Calculations on BaCaGe (space group Pnma, #62) with the Wannier-Mott model (on r2SCAN's masses and permittivity) (remark: by the Wannier-Mott model) yield a calculated E_b of the optical-gap exciton of 0.02 eV.
Calculations on K2PbIn2O6 (space group Cmcm, #63) with HSE06 yield a calculated minimum vertical gap between the valence and conduction bands of 3.18 eV.
Calculations on ZnAlSbTe (space group R3m, #160) with HSE06 yield a calculated minimum vertical gap between the valence and conduction bands of 2.01 eV and a calculated E_g (with SOC) of 1.77 eV.
With r2SCAN, we obtain for SnGe2O6 (space group C2/c, #15) a formation energy per atom of -1.76 eV atom⁻¹.
Calculations on Ni3Rh13 (space group Amm2, #38) with r2SCAN yield a shear modulus of elasticity of 137 GPa and an E-modulus of 350 GPa.
Calculations on Ba9Cu2Zn4O14 (space group C2/m, #12) with HSE06 yield a calculated band gap of 3.31 eV.
Calculations on MnCoGa (space group P-3m1, #164) with r2SCAN yield a cell volume per atom of 12.7 A^3/atom.
With r2SCAN, we obtain for LaTi2Pd2 (space group C2/m, #12) a shear modulus of elasticity of 11 GPa and an E-modulus of 33 GPa.